Fe3Al2Si3 (P-1, triclinic) by r2SCAN, harmonic → lowest optical phonon frequency ω_opt(Γ) in r2SCAN (< 0 if imaginary) 129 cm-1, frequency of the top phonon branch at Γ at the r2SCAN level, ignoring LO-TO splitting 601 cm-1, minimum r2SCAN phonon frequency at cell-doubling zone-boundary points (negative if imaginary) 104 cm-1, largest imaginary phonon frequency (r2SCAN, given as negative, 0 if none) 0 cm-1, upper limit of the r2SCAN phonon spectrum 601 cm-1, avg. phonon freq. (DFT, r2SCAN) 313 cm-1
Ba3NiO5 (I4/mcm, tetragonal) by r²SCAN → compression modulus 78 GPa
Hf6FePb2 (P-62m) by r²SCAN (remark: the magnetic order is undecided) → net magnetization 0.00 μB/atom
Ca4AuCd3 (Pmm2, orthorhombic), (001) facet by RPBE → RPBE ΔE_ads(*N) -0.13 eV
AlHf4N3 (P63/mmc), interstitial Se by r²SCAN (remark: with the framework broken) → E_b of one added Se atom -1.52 eV
AgMgF3 (R-3c, rhombohedral) by r2SCAN+rVV10 → theoretical smallest direct band-gap energy E_g,dir 3.12 eV
RbP3O8 (P-3), (01-12) surface by r²SCAN → surface energy per unit area 0.39 J m-2
Ca2Pd3Ge (R-3m, rhombohedral) by r2SCAN+rVV10 → heat of formation -0.80 eV per atom
Zr2Se (P6_3/mmc, hexagonal) by r2SCAN+rVV10 → mass per unit volume 6.66 g/cc, energy relative to competing phases 54 meV per atom, cohesive energy 5.92 eV per atom, electronic DOS g(E_F) 0.46 per eV per atom
ω-zirconium, (0001) facet by r²SCAN → surface energy per unit area 1.94 J m-2; vs experiment: Zr (α (hcp), P63/mmc): mean surface energy = 1.9 J/m²
NbMnB3 (Cmcm) by PBEsol → mass per unit volume 6.85 g/cc, energy relative to competing phases -3 meV per atom, electronic DOS g(E_F) 0.24 per eV per atom
Dy4Pd3AgBi4 (P-43m, cubic) by r²SCAN → modulus of rigidity (G) 36 GPa, Young modulus 93 GPa